According to r2SCAN, on the structure from r2SCAN+rVV10, of the electrons alone, monoclinic C1 F2 O1 Th2 (#10) has a refractive index in r2SCAN of 2.327 and a birefringence in r2SCAN of 0.344.